compound; case; theory; remark; result
free-standing (110) slab of tetragonal (P42/nmc) ZrO2 with 6 cation layers; indexed on a 3.6 × 3.6 × 5.2 Å cell, with 1 HF taken up on each face per 26 Å² cell; r²SCAN+rVV10; "not checked against measurements; it may have no barrier to the lower form; only metastable"; "effective coordination number in cation layer 1 (counted from the surface, mean of both faces) 6.1; effective coordination number in cation layer 2 (counted from the surface, mean of both faces) 6.9; effective coordination number in cation layer 3 (counted from the surface, mean of both faces) 6.5"
m-Hf0.5Zr0.5O2 (001) slab in vacuum (P21/c, 6 cation layers); Hf and Zr in alternate planes, bare; r²SCAN+rVV10; not checked against measurements; "effective coordination number in cation layer 1 (counted from the face with the higher vacuum level) 4.9; effective coordination number in cation layer 2 (counted from the face with the higher vacuum level) 6.3; effective coordination number in cation layer 3 (counted from the face with the higher vacuum level) 6.6; effective coordination number in cation layer 4 (counted from the face with the higher vacuum level) 6.6; effective coordination number in cation layer 5 (counted from the face with the higher vacuum level) 6.3; effective coordination number in cation layer 6 (counted from the face with the higher vacuum level) 4.9"